At the DFT-PBE level, PbGe2SiO8 (P2, no. 3) (remark: doubtful) shows a low-frequency dielectric constant of 20.6.